Computed values

Task: estimate the LAK on r²SCAN geometries result for a Ga atom (bonded to 5 O; 2.35 Å from the defect) at interstitial H (charge +1; as a hydroxyl; nearest metals Ga at 2.4 Å, Ga at 2.4 Å, In at 2.8 Å, In at 2.9 Å and Ga at 3.0 Å) in amorphous In-Ga-O with In:Ga = 1:1 (remark: such values missed their lab check; a learned potential made the glass; includes a lasting rearrangement of the glass).
Answer: quadrupole coupling C_Q of ⁷¹Ga 14.8 MHz

Task: estimate the DFT-LDA result for polar orthorhombic (Pca21) Hf₀.₅Zr₀.₅O₂ ((101) thin film, in-plane biaxial strain +3%, one Hf₁₆Zr₁₆O₆₄ quasirandom supercell, homogeneous ferroelectric switching along the polar/spacer layer-exchange path) (remark: not checked against measurements).
Answer: spontaneous polarization (half the charge switched along c) 47.7 μC/cm²

Q: What does DD-r²SCAN give for the complex formed by an interstitial H atom and Zn incorporated on the Al sublattice in w-AlN (N↑ − N↓ equivalent to 0 μB at q = 0 and 1 μB at q = -1, higher-lying local minimum at q = 0) (remark: one charge is never the lowest (negative U); one vibration describes it poorly; the carrier changes its orbital on the way; from an extrapolated curve; such barriers missed their lab check, and real ones can be far lower)?
A: The classical capture barrier from the configuration-coordinate curves (electron capture at charge 0) is 0.69 eV and the Marcus capture barrier (electron capture at charge 0) is 0.62 eV.

Task: estimate the DFT (PBEsol) result for Ruddlesden-Popper Sr5Ti4O13 with 1 K for Sr and 1 Ta for Ti in 2 formula units (lowest arrangement found, stress-free, space group C2, the ideal Ruddlesden-Popper cell's axes a ≤ b) (remark: not checked against measurements; the cell is polar, so this may be a frozen ferroelectric's response; includes local shifts around the defects).
Answer: ionic polarization from formal charges 5.2 μC/cm²

Q: What does ωB97M-V/C-PCM//B3LYP-D4 give for the aqueous cleavage of the Ti-N bond of TiF3-NHTi(OH)3 (a cluster model of the oxidised surface of a nitride of Ti) by HO2⁻ (keeping its O-O bond) (3 further explicit waters, etchant at 1 mol/L, a path on which the metal first binds the new group) (remark: this method missed its lab check; the metal has fewer neighbors than in many solids, so may react far more easily than its film; the metal may hold too few waters; ωB97M-V's barriers on metals are below measured ones; forms with a further bridge, which can be much lower, were left out)?
A: The Gibbs energy barrier at 25 °C (largest rise from the reactants or any minimum reached first) is 37.0 kJ/mol and the log10 of the Eyring rate per bond in s⁻¹ (25 °C, 1 mol/L of etchant) is 6.3.

Task: estimate the r²SCAN on r²SCAN+rVV10 geometries result for rhenium-doped 2H-MoS₂ (P63/mmc) at a doping level of 5.8×10²⁰ atoms/cm³ (3.12% Mo-site substitution) (layered bulk crystal, periodic neutral dopants, pristine r2SCAN+rVV10 cell, no SOC) (remark: the same calculation in HSE06 missed its lab check; the sampled k-points may miss some valleys).
Answer: optical effective mass (undoped host with as many electrons in jellium) 0.699 m_e and unscreened plasma energy (undoped host with as many electrons in jellium) 1.07 eV

Q: What does transition-state theory on HSE06-D3(BJ)//r²SCAN+rVV10 with a CCSD(T) cluster correction give for the reaction O-GaEt(OH)* + H2O → O-Ga(OH)2* + C2H6 (co-reactant's ligand exchange; following O-H* + GaEt3 → O-GaEt2* + C2H6 and then O-GaEt2* + H2O → O-GaEt(OH)* + C2H6; the grafted Ga is bonded to one O and one OH of the surface) on α-cristobalite SiO₂(101) at a hydroxyl coverage of 4.9 nm⁻² (one OH per silanol Si) (1.63 nm² surface cell) (remark: r2SCAN+rVV10 missed its lab check on barriers; a higher saddle may lie on the way)?
A: The log10 of the rate of crossing the barrier in s⁻¹ (from the gas at 1 Torr, per free site, 200 °C) is -9.5, the log10 of the rate of crossing the barrier in s⁻¹ (from the gas at 1 Torr, per free site, 300 °C) is -7.4, the log10 of the rate of crossing the barrier in s⁻¹ (from the gas at 1 Torr, per free site, 400 °C) is -5.9, the log10 of the rate constant of crossing the barrier in s⁻¹ (from the adsorbed state, 100 °C) is -13.1, the log10 of the rate constant of crossing the barrier in s⁻¹ (from the adsorbed state, 200 °C) is -7.5 and the log10 of the rate constant of crossing the barrier in s⁻¹ (from the adsorbed state, 300 °C) is -3.8.

Q: What does r²SCAN+rVV10 give for the reaction N-H* + As(NMe2)3 → N-As(NMe2)2* + HNMe2 (first ligand exchange) on (0001) face of β-Si₃N₄ bearing 6.0 NH₂ and 6.0 NH per 100 Å² (1.50 nm² surface cell) (remark: this method missed its lab check on barriers)?
A: The activation barrier (from the adsorbed state) is 1.31 eV, the transition-state energy (relative to the separated reactants) is 0.66 eV and the reverse barrier (from the adsorbed products) is 0.12 eV.

Task: estimate the r²SCAN with a full core hole result for an O atom (neighbours Ga at 1.94 Å (which has 5 O), Ga at 1.95 Å (5 O), Ga at 2.15 Å (5 O), In at 2.18 Å (5 O); 2.49 Å from the defect) at an O vacancy (charge 0; the missing O was bonded to 1 In and 2 Ga; nearest metals Ga at 1.5 Å, Ga at 1.5 Å, In at 2.3 Å, Ga at 2.7 Å and Ga at 3.5 Å) in a-InGaZnO (In:Ga:Zn = 2:3:1) (1 eV broadening applied, energy calibrant: measured ZnO peak) (remark: not checked against measurements; a learned potential made the glass).
Answer: peak cross-section of the O K-edge absorption (1st of 2 peaks) 1.29 Mb and peak cross-section of the O K-edge absorption (2nd of 2 peaks) 0.91 Mb

Q: What does harmonic transition-state theory on rev-vdW-DF2 give for the reaction Ir(MeCp)(cod)* + O* → Ir(cyclo[CCH2CH2CHCHCH2CH2CH])(MeCp)* + OH* on Ir(111) precovered with 7.4 O per nm² (1.61 nm² cell, cod: 1,5-cyclooctadiene) (remark: this method missed its lab check on clean surfaces' barriers; includes a transfer of charge that depends on the cell, and is probably overstated; may be too fast, as any rise to the separated fragments isn't counted)?
A: The log10 of the forward rate constant in s⁻¹ (200 °C, per site at unit coverages) is 1.3, the log10 of the forward rate constant in s⁻¹ (300 °C, per site at unit coverages) is 3.4 and the log10 of the forward rate constant in s⁻¹ (400 °C, per site at unit coverages) is 5.0.

Q: What does r²SCAN+rVV10//rev-vdW-DF2 give for the surface reaction Al(CH₃)₃Cl* → Al(CH₃)₂Cl* + CH₃* on η2 CuAl(001) (Al/Cu termination, b < c < a setting) (remark: this method puts whole depositions too far uphill)?
A: The reaction energy (each species adsorbed separately) is -0.74 eV.

Q: What does harmonic transition-state theory on RPBE//rev-vdW-DF2 give for the reaction Ru(CH2CHCHCH2)(PhEt)* → Ru(PhEt)* + CH2CHCHCH2* on Ru(10-11) (PhEt: ethylbenzene)?
A: The log10 of the backward rate constant in s⁻¹ (300 °C, per site at unit coverages) is 6.4.

Task: estimate the r²SCAN+rVV10 result for the etch step *In + *OH + HBr(g) → *In-Br + H2O(g) (HBr turning OH into H2O) on hydroxylated bixbyite In₂O₃(111) with 3.4 OH per nm² in bridging sites (1.78 nm² supercell) (remark: not checked against measurements; a better way to the gas may need less; no saddle was found).
Answer: overall barrier (largest rise from any state to a later one, desorption included) 1.05 eV

Task: estimate the ωB97X-D3(BJ) result for the gas-phase protolysis WH2Cp2 + PH3 → WH2(PH2)Cp + CpH.
Answer: reaction entropy at 298 K and 1 bar 49.9 J/(mol K) and zero-point contribution to the reaction enthalpy -2.8 kJ/mol

Task: estimate the ωB97X-D3(BJ) result for the product complex of the gas-phase ligand exchange Ni(acac)2 + AlH(CH3)2 → NiH(acac) + Al(acac)(CH3)2 (triplet; acac: acetylacetonate) (remark: a ground state's spin is unsure).
Answer: entropy at 298 K and 1 bar relative to the separated reactants -194.2 J/(mol K)

Task: estimate the DFT (PBEsol) result for Cu migration along the coincidence-lattice interface of Rh(111) with Si-terminated 3C-SiC(111) (4:3 coincidence cell, rotation angle 30°, SiC strained by 0.7% and 0.7%) (remark: the same calculation in r2SCAN missed its lab check; an idealized interface; may depend on the cell's width).
Answer: migration barrier of the Cu interstitial or interstitialcy (along [-101]) 0.74 eV and migration barrier of the Cu interstitial or interstitialcy (along [1-21]) 0.74 eV